First-principles data

YFe in R-3m by r²SCAN+rVV10 => lightness (L*) 76, redness (a*) -1, b* value -2, C*ab 2
Zr6Bi2Te in Amm2 by r2SCAN => lightness (L*) 79, redness (a*) -1, b* value 10, C*ab 10
tetragonal B2CuMg2Pt5 in No. 127 by r2SCAN => lightness (L*) 80, redness (a*) -1, b* value 7, C*ab 7
cubic Fe7Pt in No. 229 by r2SCAN => lightness (L*) 80, redness (a*) -1, b* value 4, C*ab 4
tetragonal Al4AuLa2Zn3 in No. 115 by r2SCAN => lightness (L*) 80, redness (a*) 0.00, b* value 2, C*ab 2
tetragonal Ag6P5Sr2 in No. 139 by r2SCAN => lightness (L*) 65, redness (a*) -1, b* value -2, C*ab 3
CrB-type VB in Cmcm by r2SCAN => lightness (L*) 75, redness (a*) 5, b* value 1, C*ab 5
orthorhombic Sc5Sn in No. 65 by r2SCAN => lightness (L*) 75, redness (a*) 2, b* value 5, C*ab 5
tetragonal PtRh2V in No. 123 by r2SCAN => lightness (L*) 87, redness (a*) -1, b* value 0.00, C*ab 1
monoclinic B3Ni4 in No. 15 by r2SCAN => lightness (L*) 78, redness (a*) 0.00, b* value 4, C*ab 4
rhombohedral AuIr2Sn4 in No. 166 by r2SCAN => lightness (L*) 77, redness (a*) -1, b* value 0.00, C*ab 1
Ag4BiP10 in R3m by r2SCAN => lightness (L*) 66, redness (a*) 0.00, b* value -3, C*ab 3
orthorhombic Ge4Li4Pr3 in No. 71 by r2SCAN => lightness (L*) 72, redness (a*) 2, b* value -1, C*ab 2
tetragonal CoGa2Rh in No. 123 by r2SCAN => lightness (L*) 74, redness (a*) 1, b* value 1, C*ab 1
orthorhombic SnTa2Zr in No. 63 by r2SCAN => lightness (L*) 77, redness (a*) 0.00, b* value 4, C*ab 4
tetragonal S2V3 in No. 139 by r²SCAN+rVV10 => lightness (L*) 73, redness (a*) 2, b* value -1, C*ab 3
monoclinic Al2CGe2La2 in No. 12 by r2SCAN => lightness (L*) 75, redness (a*) -3, b* value -1, C*ab 3
YCuGa2 in Cmcm by r2SCAN => lightness (L*) 80, redness (a*) -3, b* value 6, C*ab 6
monoclinic C5HfTa5 in No. 12 by r2SCAN => lightness (L*) 76, redness (a*) -2, b* value 2, C*ab 3
orthorhombic Hf5Ru6Sn in No. 71 by r2SCAN => lightness (L*) 75, redness (a*) 0.00, b* value 2, C*ab 2
orthorhombic AuGa in No. 62 by r2SCAN => lightness (L*) 89, redness (a*) 0.00, b* value 0.00, C*ab 1
cubic CaNi4Sn12 in No. 204 by r2SCAN => lightness (L*) 85, redness (a*) -1, b* value 0.00, C*ab 1
Y6BiP3S2 in C2/m by r2SCAN => lightness (L*) 58, redness (a*) 0.00, b* value -7, C*ab 7
RhAgZn6 in Pmm2 by r2SCAN => lightness (L*) 80, redness (a*) 4, b* value 6, C*ab 7